Compound, Space group, Case, Theory, Remark, Result
SiI3CH3 bound to the Si-terminated (210) face of HfSi (unit cell with b < c < a), -, -, detailed balance with unit sticking on optB88-vdW//rev-vdW-DF2, "the same calculation in rev-vdW-DF2 missed its lab check on binding energies; an adsorbate has partly split; some starts fell apart, so it may be short-lived", log10 of the desorption rate constant in s⁻¹ at 200 °C -8.2; log10 of the desorption rate constant in s⁻¹ at 300 °C -3.8; log10 of the desorption rate constant in s⁻¹ at 400 °C -0.8
dissociative ionization of gaseous Rh(NO) by electron impact yielding Rh⁺ + NO + 2 e⁻, -, -, ωB97M-V//ωB97X-D3(BJ), "not checked against measurements; unsure, as CCSD(T) disagrees; an atom's spin-orbit lowering may be too small", 0 K thermochemical threshold energy 9.36 eV
CSi, F-43m, "APB on (110), after sliding sideways from the ideal structure, under 2% compressive biaxial strain in the plane, repeated every 30 Å", r2SCAN, not checked against measurements; a shift away from the gap comes only from the repetition; not converged with the faults' spacing, calculated bandgap narrowing 0.639 eV; ΔE_VBM (E_VBM minus that of the perfect crystal) 0.679 eV; ΔE_c relative to the perfect crystal (positive = higher in energy) 0.040 eV
gas-phase dissociation nBuNH2 → nBu + NH2, -, parent molecule: butylamine, ωB97M-V//ωB97X-D3(BJ), not checked against measurements, bond cleavage energy at 0 K 3.61 eV